crystal & system & functional & remark & result \\
\hline
α-cristobalite SiO2(101) with 4.9 single silanols per nm² & etch step (*NH)(*O)2SiF + CH3F(g) → (*NH)(*O)SiF2 + *OCH3 (CH3F breaking the Si-O back bond; NH in place of one of the site's O neighbours), 1.63 nm² cell & transition-state theory on rev-vdW-DF2//r2SCAN+rVV10 & r2SCAN+rVV10 missed its lab check on barriers & log10 of the rate of crossing the barrier in s⁻¹ (from the gas at 1 Torr, per free site, 25 °C) -45.8; log10 of the rate of crossing the barrier in s⁻¹ (from the gas at 1 Torr, per free site, 250 °C) -25.6; log10 of the rate of crossing the barrier in s⁻¹ (from the gas at 1 Torr, per free site, 600 °C) -14.6; log10 of the rate constant of crossing the barrier in s⁻¹ (from the adsorbed state, 25 °C) -42.1; log10 of the rate constant of crossing the barrier in s⁻¹ (from the adsorbed state, 250 °C) -19.3; log10 of the rate constant of crossing the barrier in s⁻¹ (from the adsorbed state, 600 °C) -7.2 \\
H/Si(111) & reaction BCl3(g) + H* → BCl2* + HCl(g) (exchange with a surface group; the two bonds swap partners) at a surface Si atom, 1.15 nm² cell & transition-state theory on r2SCAN+rVV10 & not checked against measurements & log10 of the rate of crossing the barrier in s⁻¹ (from the gas at 1 Torr, per free site, 400 °C) -8.0; log10 of the rate of crossing the barrier in s⁻¹ (from the gas at 1 Torr, per free site, 600 °C) -5.6; log10 of the rate of crossing the barrier in s⁻¹ (from the gas at 1 Torr, per free site, 800 °C) -4.0; log10 of the rate of crossing the barrier in s⁻¹ (from the gas at 1 Torr, per free site, 1000 °C) -2.9; log10 of the rate constant of crossing the barrier in s⁻¹ (from the adsorbed state, 400 °C) 0.9; log10 of the rate constant of crossing the barrier in s⁻¹ (from the adsorbed state, 600 °C) 3.5 \\
2×1-reconstructed Si$_{0.5}$Ge$_{0.5}$(100) surface, one H per dimer atom & etch step (*Ge)2(*SiH)GeH + HF(g) → (*Ge)2(*SiH)GeF + H2(g) (HF replacing H), 1.22 nm² cell & transition-state theory on r2SCAN+rVV10 & this method missed its lab check on barriers; a lower path may exist; one random arrangement of the alloy & log10 of the rate of crossing the barrier in s⁻¹ (from the gas at 1 Torr, per free site, 25 °C) -16.3; log10 of the rate of crossing the barrier in s⁻¹ (from the gas at 1 Torr, per free site, 250 °C) -7.7; log10 of the rate of crossing the barrier in s⁻¹ (from the gas at 1 Torr, per free site, 600 °C) -3.0; log10 of the rate constant of crossing the barrier in s⁻¹ (from the adsorbed state, 25 °C) -10.9; log10 of the rate constant of crossing the barrier in s⁻¹ (from the adsorbed state, 250 °C) -0.9 \\
H/Ge(001)-(2×1), H-covered everywhere but the reaction site & reaction NH3(g) → NH2* + H* (dissociative adsorption) at the two atoms of one dimer (bare Ge and bare Ge), 2.56 nm² cell & transition-state theory on HSE06-D3(BJ)//r2SCAN+rVV10 & r2SCAN+rVV10 missed its lab check on barriers & log10 of the rate of crossing the barrier in s⁻¹ (from the gas at 1 Torr, per free site, 300 °C) 1.0; log10 of the rate of crossing the barrier in s⁻¹ (from the gas at 1 Torr, per free site, 400 °C) 1.1; log10 of the rate of crossing the barrier in s⁻¹ (from the gas at 1 Torr, per free site, 500 °C) 1.3; log10 of the rate constant of crossing the barrier in s⁻¹ (from the adsorbed state, 300 °C) 2.0; log10 of the rate constant of crossing the barrier in s⁻¹ (from the adsorbed state, 400 °C) 3.5; log10 of the rate constant of crossing the barrier in s⁻¹ (from the adsorbed state, 500 °C) 4.6 \\
amorphous Si3N4 with 4.3 NH2 and 4.3 NH per nm² & etch step (*N)3Si(NH2) + HF(g) → (*N)3SiF + NH3(g) (HF replacing NH2), at the Si that starts bonded to N at 1.72, N at 1.75, N at 1.77 and N at 1.77 Å, whose 1.72 Å bond breaks, 1.16 nm² cell & transition-state theory on HSE06-D3(BJ)//r2SCAN+rVV10 with a ωB97M-V cluster correction & r2SCAN+rVV10 missed its lab check on barriers; its edge-sharing tetrahedra may be unusually reactive; one patch of a glass that a learned potential made; one site of one small amorphous model; the surface is metastable, as it has a lower form & log10 of the rate of crossing the barrier in s⁻¹ (from the gas at 1 Torr, per free site, 250 °C) -0.4; log10 of the rate of crossing the barrier in s⁻¹ (from the gas at 1 Torr, per free site, 600 °C) 0.6; log10 of the rate constant of crossing the barrier in s⁻¹ (from the adsorbed state, 25 °C) -6.0; log10 of the rate constant of crossing the barrier in s⁻¹ (from the adsorbed state, 250 °C) 1.8; log10 of the rate constant of crossing the barrier in s⁻¹ (from the adsorbed state, 600 °C) 6.0 \\
bare (110) surface of rutile GeO$_2$ & etch step *Ge + *OH + HF(g) → *Ge-F + H2O(g) (HF turning OH into H2O; once the site has reacted with 1 HF), 1.07 nm² cell & transition-state theory on HSE06-D3(BJ)//r2SCAN+rVV10 & not checked against measurements; sensitive to the slab's thickness; the products lie above the transition state & log10 of the rate of crossing the barrier in s⁻¹ (from the gas at 1 Torr, per free site, 600 °C) 4.4; log10 of the rate constant of crossing the barrier in s⁻¹ (from the adsorbed state, 25 °C) 11.3; log10 of the rate constant of crossing the barrier in s⁻¹ (from the adsorbed state, 250 °C) 11.7; log10 of the rate constant of crossing the barrier in s⁻¹ (from the adsorbed state, 600 °C) 12.0 \\
fluorinated rutile SnO$_2$(110) (9.3 F/nm²) & ligand transfer F* + BCl3 → Cl* + BFCl2, which hands Cl to a top Sn atom (originally bonded to 5 O and 1 F), 1.29 nm² cell & transition-state theory on r2SCAN+rVV10 & this method missed its lab check on barriers; its electronic state is in doubt; sensitive to the slab's thickness & log10 of the rate of crossing the barrier in s⁻¹ (from the gas at 1 Torr, per free site, 150 °C) -1.9; log10 of the rate of crossing the barrier in s⁻¹ (from the gas at 1 Torr, per free site, 250 °C) -1.3; log10 of the rate of crossing the barrier in s⁻¹ (from the gas at 1 Torr, per free site, 350 °C) -1.0; log10 of the rate constant of crossing the barrier in s⁻¹ (from the adsorbed state, 150 °C) 4.5; log10 of the rate constant of crossing the barrier in s⁻¹ (from the adsorbed state, 250 °C) 5.8; log10 of the rate constant of crossing the barrier in s⁻¹ (from the adsorbed state, 350 °C) 6.7 \\
adsorbate-free amorphous InGaZnO$_4$ & etch step *In + *OH + HBr(g) → *In-Br + H2O(g) (HBr turning OH into H2O, with its Br going to In; once the site has reacted with 1 HBr), 1.16 nm² cell & transition-state theory on rev-vdW-DF2//r2SCAN+rVV10 & not checked against measurements; one patch of a glass that a learned potential made; the reference surface relaxed to a lower form & log10 of the rate of crossing the barrier in s⁻¹ (from the gas at 1 Torr, per free site, 600 °C) 3.8; log10 of the rate constant of crossing the barrier in s⁻¹ (from the adsorbed state, 25 °C) 7.0; log10 of the rate constant of crossing the barrier in s⁻¹ (from the adsorbed state, 250 °C) 9.3; log10 of the rate constant of crossing the barrier in s⁻¹ (from the adsorbed state, 600 °C) 10.5 \\